amorphous indium gallium zinc oxide with an atomic ratio of In:Ga:Zn = 1:3:2, O atom (neighbours Ga at 1.82 Å (which has 4 O), Ga at 1.88 Å (4 O), Zn at 1.96 Å (3 O); 2.97 Å from the defect) at an O vacancy (charge 0; the missing O was bonded to 1 In and 2 Zn; nearest metals Zn at 1.8 Å, In at 1.8 Å, Zn at 1.8 Å, In at 3.4 Å and In at 3.4 Å); LAK ΔSCF on r²SCAN geometries (remark: not checked against measurements; a learned potential made the glass); O 1s BE shift vs. mean O BE of the defect-free film: 0.21 eV
aluminum arsenide (AlAs), O incorporated on the As sublattice, spin magnetic moments of 1 and 0 μB in charge states 0 and -1, respectively; HSE (remark: such values missed their lab check); energy released on relaxing charge state 0 from the equilibrium geometry of charge state -1 to its own: 0.89 eV; energy released on relaxing charge state -1 from the equilibrium geometry of charge state 0 to its own: 0.66 eV
amorphous In-Ga-O with In:Ga = 1:2, O atom (bonded to 2 In and 1 Ga; 2.75 Å from the defect) at an O vacancy holding one H (charge +1; as H on metal; the missing O was bonded to 2 In and 1 Ga; nearest metals Ga at 1.7 Å, In at 2.1 Å, In at 2.3 Å, Ga at 3.4 Å and Ga at 3.5 Å); r²SCAN (remark: not checked against measurements; a learned potential made the glass; without the cell's charged background, about 0.2 eV higher per unit of positive charge; with the core hole its sign may differ); initial-state O 1s core-level shift (CLS) from the mean O binding energy in the defect-free film: -0.01 eV; ΔEB(O 1s, initial state) with respect to the same site in the defect-free cell: 0.18 eV
gas-phase dissociation CoMe(CO)3 → CoMe(CO)2 + CO; CCSD(T)//ωB97X-D3(BJ) (remark: not checked against measurements; some of this molecule's thresholds have a large triples correction; a ground state's spin is unsure); D_0: 1.63 eV
bcc W bicrystal with Si at its Σ3 (110) twist boundary, solute coverage of one atom per 0.85 nm²; r²SCAN (remark: only its sign was checked against measurements); solute-induced change in the work of separation per solute atom in the Rice-Wang model, lowest-energy site on either fracture surface (negative = embrittling): -1.33 eV; ΔW_sep (solute at its lowest-energy fracture-surface site): -0.25 J/m2
gaseous H2O2, name: hydrogen peroxide; binary-encounter-Bethe (BEB) theory on G0W0 levels//ωB97X-D3(BJ) (remark: this method missed its lab check); maximum total EI cross section: 4.16 Å²
bixbyite indium oxide, B incorporated on the In sublattice, boron relaxed away from the ideal C2 indium position, +2 charged defects at 1×10²⁰ per cm³, scattering by free carriers omitted; HSE06 (partly with r²SCAN force constants) + T-matrix and Boltzmann transport (remark: the same calculation in r2SCAN missed its lab check on dopants that give free carriers); mean phonon-defect scattering rate at 0.5 THz (mass perturbation only): 0.012 ns⁻¹; mean phonon-defect scattering rate at 1 THz (mass perturbation only): 0.17 ns⁻¹; mean phonon-defect scattering rate at 1.5 THz (mass perturbation only): 0.80 ns⁻¹; mean phonon-defect scattering rate at 2 THz (mass perturbation only): 2.3 ns⁻¹; mean phonon-defect scattering rate at 3 THz (mass perturbation only): 11 ns⁻¹; mean phonon-defect scattering rate at 4 THz (mass perturbation only): 35 ns⁻¹
the aqueous reaction HF + Hf(OH)3(OHfF2(OH)) → HfF3(OH) + Hf(OH)4, undissociated molecules at 1 mol/L in pure water, no explicit solvent; PBE0-D3(BJ)/SMD//B3LYP-D4 (remark: checked against only a few measurements; the continuum hydrates HF too weakly); G(products) − G(reactants) at 25 °C: -39.4 kJ/mol
F transfer from adsorbed SiF2N(CH3)2 to the Ni/Si-terminated NiSi(010) surface (unit cell with b < a < c) to give SiFN(CH3)2* and F*; RPBE//rev-vdW-DF2; forward activation barrier from the adsorbed reactant: 0.55 eV
gaseous AsH2(NiPr2), name: (diisopropylamino)arsine; ωB97X-D3(BJ); center-to-ligand d_min(As–H): 1.522 Å; longest center-to-ligand As–H distance: 1.536 Å; As–N distance: 1.834 Å; H–As–H angle: 92 °; smallest H–As–N valence angle: 96 °; maximum H-As-N angle: 100 °
ordered In0.25Al0.75P (P-43m, #215), Gd incorporated on the In sublattice, ordered compound, μi set to the pure elements; r²SCAN with HSE06 band edges (remark: the guest's 4f shell is frozen; not checked against measurements); formation energy (EF = Eg/2): -0.72 eV; equilibrium charge state for a mid-gap Fermi level: 0.00 e
polar orthorhombic (Pca21) ZrO2 with Sr on 3.12% of the cation sites, compensating vacancies on 1.56% of the O sites and uncompensated vacancies on 3.12% of the O sites, stress-free, one quasi-random Zr31SrO61 cell, uniform polarization reversal through the tetragonal structure; r²SCAN+rVV10 (remark: this method missed its lab check; real films switch at far lower fields); theoretical intrinsic coercivity from the steepest slope of the polarization-reversal path, forward: 7.5 MV/cm; Ec (intrinsic, max. path slope, backward): 4.1 MV/cm
wurtzite AlN (P63mc), Sc on Al's site next to a vacancy of Al, net spin 2 μB at charge -1 and 1 μB at charge -2; r²SCAN (remark: this method missed its lab check); transition level ε(1-/2-) measured from the VBM: 1.91 eV; transition level ε(1-/2-) measured down from the CBM: 2.99 eV
amorphous indium gallium zinc oxide with an atomic ratio of In:Ga:Zn = 2:3:1, O atom (bonded to 1 In and 2 Ga; 2.21 Å from the defect) at an O vacancy (charge +2; the missing O was bonded to 1 In and 2 Ga; nearest metals Ga at 1.9 Å, Ga at 2.3 Å, In at 2.5 Å, In at 3.0 Å and Ga at 3.2 Å); r²SCAN (remark: not checked against measurements; a learned potential made the glass; without the cell's charged background, about 0.2 eV higher per unit of positive charge; with the core hole its sign may differ); initial-state O 1s core-level shift (CLS) from the mean O binding energy in the defect-free film: 0.21 eV; ΔEB(O 1s, initial state) with respect to the same site in the defect-free cell: 0.79 eV
zinc-blende SiGe (F-43m), Mn on Si's site, an ordered alloy, charge +1, spin 1, about Td symmetry, nucleus: Ge with 3 Si at 2.39 Å and 1 Mn at 2.51 Å, 2.51 Å from the atom with the most spin, mean of 4 alike; r²SCAN on HSE06 geometries (remark: may be spin-contaminated; the isotropic part lacks core polarization); isotropic component of the germanium-73 hyperfine tensor: 15.4 MHz; ⁷³Ge dipolar hyperfine constant T (A∥ = a_iso + 2T): 5.03 MHz
β-Si3N4(0001) surface with 6.0 NH2/nm² and 6.0 NH/nm², reaction Si-N-H* + Ti(NMe2)4 → Si-N-Ti(NMe2)3* + HNMe2 (next cycle's ligand exchange; following N-H* + SiCl4 → N-SiCl3* + HCl and then N-SiCl3* + NH3 → N-SiCl2(NH2)* + HCl and then N-SiCl2(NH2)* + NH3 → N-SiCl(NH2)2* + HCl and then N-SiCl(NH2)2* + NH3 → N-Si(NH2)3* + HCl; the grafted Si is bonded to one NH of the surface), simulation cell of area 1.50 nm²; HSE06-D3(BJ)//r²SCAN+rVV10 with a ωB97M-V cluster correction (remark: not checked against measurements); E_ads before reaction (negative = bound): -0.76 eV; ΔE_rxn (separated reactants → separated products): -0.63 eV; energy of the adsorbed products relative to the separated reactants, prior to desorption: -0.37 eV
amorphous Ga2O3, O atom (bonded to 3 Ga; 2.87 Å from the defect) at interstitial H (charge -1; as a hydroxyl; nearest metals Ga at 2.4 Å, Ga at 2.5 Å, Ga at 2.7 Å, Ga at 2.7 Å and Ga at 2.8 Å); LAK on r²SCAN geometries (remark: such values missed their lab check; a learned potential made the glass; metals trap two of the electrons); ¹⁷O QCC (C_Q): 3.73 MHz
initially bare α-Al2O3(1-102), after adsorbing 12.3 HF per nm², reaction HF(g) → HF(surface, split or whole), 1.22 nm² cell; RPBE//r²SCAN+rVV10 (remark: not checked against measurements; a rebuilt layer, which a real surface needn't reach); mean reaction energy between zero coverage and this coverage: -1.23 eV; average ΔE of reaction over the coverage range from 8.2 per nm² to the present coverage: -0.58 eV
single Ru adatom at the triangular-microfacet B-type step edge of Ru(0001), Ni-substituted at every third edge site; GGA-PBEsol (remark: functionals disagree on its spin; the added element's arrangement is assumed); closest Ru contact distance at the base of the step: 2.46 Å; atoms-in-molecules (Bader) charge at the step foot: -0.07 e; magnitude of the Hirshfeld spin moment at the step's foot: 0.00 Bohr magnetons
TS2 (aqueous Si–O cleavage by OH⁻, SiF3-OSiH3 cluster model of SiO2), 2 further explicit waters, etchant at 1 mol/L, associative path; at this point: Si-O forms; B3LYP-D4/C-PCM; Si(central)–O(leaving) bond length: 1.677 Å; abs(ν_imag): 59 1/cm; incipient Si–O bond length: 2.529 Å; angle of the bond being formed to the leaving-group bond: 176 °
baddeleyite (zirconia), defect pair of Nb incorporated on the Zr sublattice and Ga incorporated on the Zr sublattice, charge +1, spin 1/2, about C1 symmetry, nucleus: O with 1 Ga at 1.91 Å and 2 Zr at 2.04 to 2.15 Å, 2.74 Å from the atom with the most spin; HSE (remark: a lower, rearranged state exists); l = 1 component of the spin population in the atom's PAW sphere: 0.018 electrons
B diffusion within the Σ5 symmetric tilt grain boundary with (210) boundary plane and [001] tilt axis in fcc Rh; GGA-PBEsol (remark: the same calculation in r2SCAN missed its lab check); E(substitutional B) − E(most stable B state there): 1.02 eV; relative stability of the B interstitial (energy above the lowest-energy B state there): 0.00 eV
ordered Hf0.5Zr0.5O2 (Pc, #7), defect pair of an O vacancy and W incorporated on the Hf sublattice, alloy with ordered site occupancies, energetically preferred defect structure taken separately for each charge; HSE (remark: the spin is unsure; its two charges lie on unlike sites or axes; not checked against measurements); transition level ε(3+/2+) measured from the VBM: 3.22 eV; ∂(ε(+3/+2) − E_VBM)/∂P: -23 meV/GPa; d(EC − ET)/dp, +3/+2 level: 34 meV/GPa
otherwise H-passivated (110) surface of Si, band of the Ge-Si stretch of SiH2 bonded to Cl and Ge (one mode per cell) at the reacting site after the step SiH2Cl2(g) → SiH2Cl* + Cl* (at two bonded surface atoms (bare Ge and bare Ge)), simulation cell of 1.3 nm²; r²SCAN+rVV10 (remark: the product may have lower forms); average length of the stretching bonds: 2.393 Å; longitudinal interatomic force constant (Cartesian IFC) of the bond: 8.0 eV/Å²
germanium (Ge), defect pair of C at a substitutional site and Bi at a substitutional site, spin magnetic moments of 1 and 0 μB in charge states 0 and -1, respectively; HISS + one-dimensional multiphonon theory with HSE06 coupling (remark: from an extrapolated curve; other routes probably dominate; such values missed their lab check badly, and real capture can be far faster); σp (direct multiphonon, 300 K, q = -1): 2e-23 cm²
zinc blende GaN with Li on 4.17% of the cation sites and Hf on 8.33% of the cation sites, stress-free, one quasi-random Ga42Hf4Li2N48 cell; r²SCAN+rVV10 (remark: not checked against measurements); lattice parameter a: 4.531 Å
transition state of the gas-phase abstraction Cu(acac)2 + Cl → Cu(CH3C(O)CHC(CH2)O)(acac) + HCl, triplet path; acac: acetylacetonate; ωB97X-D3(BJ); imaginary-mode wavenumber (magnitude): 1062 1/cm; d(C–Cl) of the additional bond between the reactants: 2.83 Å; bond order (Mayer) of the additional C···Cl bonding interaction between the reactants: 0.13; Hirshfeld fragment charge (first reactant): 0.19 e; Nα − Nβ on the first reactant fragment: 1.57
HfSi(210) surface reaction SiH3I* → SiH3* + I* (Si-terminated slab, cell edges b < c < a); optB88-vdW//rev-vdW-DF2 (remark: the same calculation in rev-vdW-DF2 missed its lab check; it probably has a faster way to split; no saddle was found on the path); forward barrier on the proposed reaction coordinate, measured from the adsorbed reactant: 0.00 eV; Ea,app along the proposed path (gas-phase reactant as reference): -1.87 eV
gaseous Si(OEt), name: ethoxosilicon; binary-encounter-Bethe (BEB) theory on G0W0 levels//ωB97X-D3(BJ) (remark: not checked against measurements); total electron-impact ionization cross section at 8 eV: 0.313 Å²; total electron-impact ionization cross section at 10 eV: 0.792 Å²; total electron-impact ionization cross section at 12 eV: 1.30 Å²; total electron-impact ionization cross section at 15 eV: 2.51 Å²; total electron-impact ionization cross section at 20 eV: 4.93 Å²; total electron-impact ionization cross section at 30 eV: 8.28 Å²
α-cristobalite SiO2(101) with 2.4 OSiMe3 and 2.4 OH per nm², those unreacted O-H bonds that were held in place (3 per cell) around the step O-H* + SiMe3(NMe2) → O-SiMe3* + HNMe2, 1.6 nm² cell; finite-field PBEsol (remark: not checked against measurements; one of several forms of this termination; the product may have lower forms; each bond is taken as a local mode); total IR intensity of their stretching modes after the reaction step (electric field normal to the surface): 12 km/mol
monoclinic (P21/c) Hf0.5Zr0.5O2 with Ba on 6.25% of the cation sites and Nb on 12.5% of the cation sites, stress-free, one quasi-random Hf13Zr13Nb4Ba2O64 cell; HSE (remark: the monoclinic phase is strongly distorted); average clamped static dielectric constant: 22.0; minimum principal static dielectric constant (clamped, constant strain): 17.2; middle eigenvalue of the static dielectric tensor at fixed strain: 22.6; largest principal low-frequency dielectric constant, clamped (fixed strain): 26.3
wurtzite ZnO (P63mc), N on O's site next to a vacancy of Zn, charge -2, Cs symmetry, local vibrational mode: the 2nd highest of 3, mainly a stretch of Zn-N; r²SCAN (remark: its lab check passed, but had no case like this); harmonic ¹⁴N → ¹⁵N isotope shift for the defect N atom: -18.4 1/cm